Computed values

[LDA] trigonal Ti3VAl2C2 [P-3m1], Ta_Ti (site 3 of 3), 16.7% Ta: DOS near EF (about ±0.4 eV) = 0.442 states/eV per atom
[HSE06] Ir2Si [Pnma], Sb substituting for Si, 1 in 8: substitutional energy = 2.66 eV
[r2SCAN+rVV10] monoclinic LiFeMoO4Cl [P2_1/m], Ga_Fe, 1 in 4: net spin magnetization integrated over the cell = 11 μB, largest on-site spin moment = 3.385 μB
[r²SCAN] RaAs2O6 [P-31m]: conduction-band effective mass = 0.41 mₑ
[TM] monoclinic In3Au4Sb3Bi2 [Cm], V_Au^{×} (next to 3 Bi and 5 Sb), 36-atom cell, from the pure elements (remark: doubtful: it includes the strain energy of another functional's geometry): formation enthalpy = 0.45 eV
[EV93] monoclinic Ag2SiTe3 [P2_1/c], (010)-oriented surface, 7.3 Å film: IP = 4.63 eV
[PBEsol] triclinic C16N8H48BrCl3 [P1] (remark: doubtful: the cell isn't fully relaxed): formation enthalpy = -0.32 eV atom⁻¹
[r2SCAN+D3(BJ)] AuAsSe [Pca21]: formation enthalpy = -0.09 eV atom⁻¹
[LDA] rhombohedral Ni3Au3Te8 [R-3m]: DOS near EF (about ±0.4 eV) = 0.639 states/eV per atom
[HSE06] tetragonal Sc5PdGa4 [P4/mmm], (110)-oriented surface, 9.4 Å film (remark: doubtful: it includes the strain energy of another functional's geometry): surface energy = 1.28 J/m2
[PET-MAD-S 1.6 (machine-learned potential)] orthorhombic Ba2MgAsSb [Cmc2_1]: average volume per atom = 35.1 Å3/atom
[r2SCAN+rVV10] orthorhombic Zr5Rh2Pt [Fmmm]: DOS near EF (about ±0.4 eV) = 1.044 states/eV per atom
[MS-PBEl] hexagonal IrAl3 [P6_3/mmc], In_Al (3-fold site), 16.7% In: DOS near EF (about ±0.4 eV) = 0.246 states/eV per atom
[PBEsol+DMFT] V3PO7, (11-20) film, about 8 Å thick (on the ordered crystal's own axes), with Mn for the outermost V: maximum long-time d-shell magnetic moment in the paramagnetic phase = 4.826 μB, max. instantaneous d moment = 4.845 μB
[LDA] tetragonal Sc4Ga2O [I4/mmm]: DOS near EF (about ±0.2 eV) = 0.574 states/eV per atom
[r²SCAN] Rh3Pt4 [Fmmm]: DOS near EF (about ±0.4 eV) = 1.500 states/eV per atom
[HSE06] triclinic SrMoN3 [P1]: a-axis lattice constant = 3.653 Å, unit-cell edge length b = 6.311 Å, length of lattice vector c = 6.611 Å
[HSE03] cubic ScNi4Cu [F-43m], V_Ni^{×}, 24-atom cell (remark: doubtful: the cells may be in different spin or electronic states, so their differences needn't come from the stated change): DOS near EF (about ±0.4 eV) = 0.332 states/eV per atom
[PBEsol] orthorhombic Zn2SnSiN4 [Pmn2_1], Bi_Si, 1 in 4: net spin magnetization integrated over the cell = 0.926 μB, largest on-site spin moment = 0.156 μB
[r2SCAN+D3(BJ)] monoclinic ZrSnS2Te2 [Pm]: formation enthalpy = -0.86 eV atom⁻¹
[HSE12] tetragonal BaMgPb [P4/nmm]: average volume per atom = 34.1 Å3/atom
[PBEsol] MnBiO4 [I41/amd], (110) surface, 10.2 Å film: largest on-site spin moment = 1.739 μB
[PET-OMAD-S (machine-learned potential)] monoclinic Pd7CuAu [Cm]: G_VRH = 45.41 GPa, VRH Young's modulus = 126.1 GPa, highest Γ-point phonon frequency of the simulation cell = 209.2 cm-1, energy relative to the composition-weighted average of Pd7Cu2 and Pd7Au2 in their C2/m forms = 0.759 meV/atom, ν_VRH = 0.389, longitudinal sound velocity vl (polycrystalline) = 4.410 km s⁻¹
[HSE06] Y3Pt2Ni [P21/m], (010) surface, 8.7 Å film: workfunction = 3.48 eV
[PET-MAD-S 1.6 (machine-learned potential)] tetragonal HgZn2Te3 [I-4m2], (100)-oriented surface, 4.4 Å film: surface energy = 0.24 J/m2
[r²SCAN] monoclinic HfZr3Ta2N6 [Cm], V_Zr^{×} (site 1 of 3), 36-atom cell: DOS near EF (about ±0.4 eV) = 0.269 states/eV per atom
[r²SCAN] monoclinic Co2Pt5Ni5 [C2/m], Ga_Pt (next to 8 Ni and 4 Pt), 1 in 15: a-axis lattice constant = 11.23 Å, unit-cell edge length b = 3.681 Å, length of lattice vector c = 8.294 Å, mean distance between the dopant and its 12 nearest neighbours = 2.624 Å, ΔV_atom/V_atom = -0.458 %
[rVV10] B2 PtAl [Pm-3m]: DOS near EF (about ±0.4 eV) = 0.354 states/eV per atom
[PBEsol+DMFT] ilmenite-type nickel(II) titanate, Te_Ti, 1 in 8 (remark: not the ground state): maximum long-time d-shell magnetic moment in the paramagnetic phase = 1.868 μB, max. instantaneous d moment = 1.907 μB
[HSE06+D3(BJ)] monoclinic Cd2Sn3ZnO6 [Cm], V_Cd^{×} (4-fold site), 24-atom cell: theoretical largest spacing between adjacent energy levels near the Fermi level = 0.903 eV, theoretical highest occupied to lowest unoccupied eigenvalue gap = 0.903 eV
[M06-SX] monoclinic Cu2NiSiO5 [C2/m]: largest on-site spin moment = 1.766 μB
[r²SCAN] orthorhombic V2AuS4 [Imm2], (100)-oriented surface, 4.7 Å film: surface energy = 0.98 J/m2